Formula; Space group; Functional; Mean interatomic distance between titanium and its 15 nearest neighbouring atoms [Å]
ZrTiMo2Ge2; Pmn21; r²SCAN; 3.082
HfTi3Cr2Si4; #38; GGA-PBEsol; 2.902
ZrTi5Co4Si6; #38; r²SCAN; 2.896